[r2SCAN+rVV10] (1,5-cyclooctadiene)dimethylplatinum adsorbed on bare Cu(111), coverage 1.14 per nm², intact: shortest bond from adsorbate H to surface Cu = 2.13 Å, largest change in Pt-C bond length on adsorption = 0.056 Å, largest change in C-H bond length on adsorption = 0.012 Å